Q: What does rev-vdW-DF2 give for CF$_2$C(O)CC(CF)O(ads) → CF$_2$C(O)CCO(ads) + CF(ads) on Cu(111) (remark: not checked against measurements)?
A: The reaction energy for separately adsorbed reactants and products is 0.09 eV.

Q: What does r²SCAN give for an In atom (bonded to 5 O; 3.41 Å from the defect) at interstitial H (charge +1; as a hydroxyl; nearest metals Ga at 2.5 Å, Zn at 2.6 Å, Zn at 2.6 Å, Zn at 2.7 Å and Zn at 2.7 Å) in amorphous multicomponent oxide with In, Ga and Zn cations in a mole ratio of 1:3:2 (remark: not checked against measurements; a learned potential made the glass; without the cell's charged background, about 0.2 eV higher per unit of positive charge; with the core hole its sign may differ)?
A: The In 1s BE shift (initial state only) vs. mean In BE of the defect-free film is 0.39 eV and the initial-state contribution to the In 1s binding energy shift, referenced to the same atom with no defect present is 0.05 eV.

Q: What does r2SCAN+rVV10 give for an unsupported (001) nanosheet comprising 8 cationic layers of t-ZrO$_2$ (P42/nmc) (indexed on a 3.6 × 3.6 × 5.2 Å cell, bare) (remark: not checked against measurements; the k-mesh can miss a band edge)?
A: The EA (bulk band edge, mean of both faces) is 3.57 eV.

Q: What does r2SCAN+rVV10 give for a Si dangling bond (backed by three N) near the interface of Si3N4 on the polar faces of GaN (1.0 Å into the amorphous Si3N4 from interface 2, the N face, (000-1), of GaN against Si3N4, total charge 0, reaction: Si• + HF → Si-F + H) (remark: one path at one site in one model; the released atom ends up bonded, not free; not checked against measurements)?
A: The initial-state energy on the reaction path, measured from the bare neutral dangling bond and isolated HF is -0.51 eV, the apparent reaction barrier measured from the isolated neutral dangling bond and gaseous HF is -0.24 eV and the ΔE$_{rxn}$ (separated reactants → separated products) is -0.87 eV.

Task: estimate the scalar-relativistic MP2 result for the copper–germanium neutral-atom pair in isolation (lowest electronic state found, relative to the separate atoms) (remark: not checked against measurements).
Answer: interaction energy at a separation of 0.25 Å 9551.9 eV, interaction energy at a separation of 0.45 Å 1987.1 eV, interaction energy at a separation of 0.5 Å 1442.2 eV, interaction energy at a separation of 0.6 Å 806.8 eV, interaction energy at a separation of 0.7 Å 467.4 eV and interaction energy at a separation of 0.8 Å 278.6 eV

Q: What does PBE0-D3(BJ)/SMD//B3LYP-D4 give for the hydrolysis of the Ge-Ge bond in Ge(GeH$_3$)$_3$-GeH$_3$ (a cluster model of germanium) in aqueous solution (3 further explicit waters, in pure water, direct path with no adduct) (remark: this method missed its lab check; in ωB97M-V/SMD it lies below a neighboring minimum, so is no barrier from that side)?
A: The ΔG(separated reactants → TS2) at 25 °C (H transfer) is 160.0 kJ/mol and the Gibbs free energy of TS3 (H transfer) relative to the separated reactants at 25 °C is 154.3 kJ/mol.

Task: estimate the rev-vdW-DF2 result for the reaction CHNH2* → CHNH* + H* on Si-terminated tetragonal WSi2(112) (remark: this method missed its lab check; the surface itself rearranges).
Answer: forward barrier E$_a$,fwd, referenced to the adsorbed reactant 0.92 eV

Task: estimate the ωB97M-V//ωB97X-D3(BJ) result for the gas-phase dissociation SiH2(OtBu)⁺ → SiH2 + OtBu⁺ (rearranged) (remark: not checked against measurements).
Answer: dissociation energy D_0 2.92 eV